PBEsol (partly with r²SCAN force constants) + T-matrix gives F incorporated on the C sublattice in 3C-silicon carbide (space group F4̄3m, cubic) (charge state +2, 1 unpaired electron) (remark: not checked against measurements; the defect's scattering is probably a little low; a charged defect's resonance can depend on the cell's size; leaves out scattering by the defect's spin or reorientation; from a small supercell, whose images affect the defect strongly; rough, as an atom is too loosely held to be harmonic) a lowest phonon scattering resonance frequency (sharp or broad) from phase-shift analysis of 3.0 THz.
PBEsol (partly with r²SCAN force constants) + T-matrix gives W incorporated on the Al sublattice in wurtzite aluminum nitride (space group P6₃mc, hexagonal) (defect charge +1, spin magnetic moment 2 μB) (remark: not checked against measurements; the defect's scattering is probably a little low; a charged defect's resonance can depend on the cell's size; leaves out scattering by the defect's spin or reorientation) a lowest phonon scattering resonance frequency (sharp or broad) from phase-shift analysis of 2.5 THz.